With HSE06 hybrid DFT, we obtain for a Mg3RuPd2Sn3(10-10) slab (space group P-62m, #189) (t_film = 6.6 Å) a work function φ of 4.27 eV.

With SOGGA, we obtain for Ni substituting for Cu in Hf2CuAs4 (space group P-4m2) (1 in 4) a mean density of states in a window of roughly ±0.4 eV centred on EF of 0.264 states/eV per atom.

Calculations on a NbCoP(010) slab (space group Pnma, #62) (t_film = 7.1 Å) with r2SCAN meta-GGA yield an electron affinity of 4.35 eV.

Calculations on a Ge atom occupying an In lattice site in Cu2InBi2Se2O4 (space group I4/mmm, #139) (substitution level 1/4) with rVV10 yield a ΔE_sub of 0.94 eV.

Calculations on a sheet of NbSn3S8 with optPBE-vdW (remark: doubtful: the k-points may have missed a band edge, or a crossing of bands) yield an electron affinity of 5.86 eV.

Calculations on a neutral Ta monovacancy in Ta2PtAl3 (space group R-3m, #166) (24-atom host supercell) with GAM yield a mean density of states in a window of roughly ±0.4 eV centred on EF of 0.507 states/eV per atom.

With TPSS, we obtain for neutral Li at an interstitial site in Sn12GeSiO16 (space group P3m1, #156) (vs. pure elements, 30 atoms/cell) (remark: doubtful: it includes the strain energy of another functional's geometry) a formation enthalpy of -0.61 eV.

With r2SCAN+rVV10, we obtain for a Ta4Mo3(100) slab (space group C2/m, #12) (t_film = 5.1 Å) a mean density of states in a window of roughly ±0.2 eV centred on EF of 0.966 states/eV per atom.

With DFT (PBEsol), we obtain for Ti2TaNi (space group P4/mmm, #123) (remark: doubtful: it relaxed to a cell whose proportions differ from the given one's by over 8%) a mean density of states in a window of roughly ±0.2 eV centred on EF of 0.950 states/eV per atom, a mean Fermi velocity ⟨vF⟩ of 3.066 10⁵ m/s, a modulus of rigidity (Hill average) of 35.47 GPa, an E_VRH of 99.18 GPa, a single-crystal elastic constant C11 of 244.5 GPa and a single-crystal elastic constant C12 of 108.0 GPa.

Calculations on a Fe atom occupying an Ir lattice site in IrAl3 (space group P4_2/mnm, #136) (substitution level 1/8) with vdW-DF2 yield a ΔE_sub of 0.84 eV.

Calculations on a P atom occupying a Si lattice site (site 1 of 9) in SnGe6Si9 (space group Pm, #6) (substitution level 1/18) with MS-B86bl (remark: doubtful: it includes the strain energy of another functional's geometry) yield a ΔE_sub of 0.45 eV.

With DFT (PBEsol), we obtain for a Ga atom occupying a Si lattice site (site 3 of 8) in 24R-SiC (12.5% Ga doping) (remark: doubtful: the cells may be in different spin or electronic states, so their differences needn't come from the stated change) a calculated largest energy gap near the Fermi level of 0.508 eV. Experiment gives undoped SiC (24R, R3m) a band gap of 2.73 eV.